silver(III) oxide [Pn$\bar{3}$m] | LDA | calculated band-gap energy: 0.00 eV
CoRhMn$_{2}$Ge$_{2}$ [P$\bar{6}$m2] | LDA | calculated band-gap energy: 0.00 eV
PbSi$_{3}$C$_{4}$ [Pmm2] | GFN1-xTB (tight binding) | calculated band-gap energy: 1.79 eV
zinc-blende ZnSe [F-43m], -1% biaxial strain in the (001) plane | GW (G₀W₀@PBE) | calculated band-gap energy: 2.37 eV [expt.: unstrained ZnSe (F-43m): band gap 2.8 eV (bulk)]